a C dangling bond (backed by three Si) near the interface of SiO2 on the polar faces of 4H-SiC, 0.8 Å into the 4H-SiC from interface 2, the C face, (000-1), of 4H-SiC against SiO2, total charge +1, reaction: among the atoms of C-H + H on an anion, a step that breaks O-H and forms C-H by HISS (remark: one path at one site in one model; the same calculation in HSE06 missed its lab check) => ΔE (final state − neutral dangling bond − gas-phase H2 − hole at 4H-SiC valence-band maximum) -2.20 eV